{"compound": "amorphous Ga-Zn-O with Ga:Zn = 1:1", "system": "Zn atom (neighbours O at 1.94, 1.95, 2.05, 2.28 and 2.28 Å; nearest metal Zn at 2.76 Å; 4.37 Å from the defect) at an O vacancy (charge +1; the missing O was bonded to 2 Ga and 1 Zn; nearest metals Ga at 1.6 Å, Zn at 2.6 Å, Ga at 2.7 Å, Ga at 3.1 Å and Zn at 3.2 Å)", "method": "DFT-r2SCAN", "remark": "not checked against measurements; a learned potential made the glass; the isotropic part lacks core polarization; this form is never the stable one in HSE06", "contact hyperfine coupling to the Zn-67 nucleus [MHz]": 14.2, "principal ⁶⁷Zn HFCC (smallest in magnitude) [MHz]": 13.4, "intermediate-magnitude principal component of the zinc-67 hyperfine interaction [MHz]": 13.8, "principal ⁶⁷Zn HFCC (largest in magnitude) [MHz]": 15.5}